crystal	symmetry	system	method	remark	HSE06 conduction band offset relative to cubic SiC [eV]	HSE06 hole injection barrier from cubic SiC [eV]	HSE06 barrier height min(Φe, Φh) from SiC (cubic) for the most stable surface orientation [eV]
NdSm₂Ta₃O₁₂(010) surface	C2/c	against: SiC	band alignment (HSE06, as a correction to r2SCAN)	4f levels left out	1.73	1.71	1.71